Simulation summary

* solid Cu3(C4H2F3N2)3 (C4H2F3N2 has SMILES FC(F)(F)c1cc[n-]n1), molecular crystal, space group P21/c, 8 formula units per primitive cell: rev-vdW-DF2 mean Cu-N bond length 1.852 Å, shortest intermolecular C-H contact 2.62 Å, shortest intermolecular F-H contact 2.38 Å, shortest intermolecular N-C contact 3.16 Å, shortest intermolecular Cu-Cu contact 2.97 Å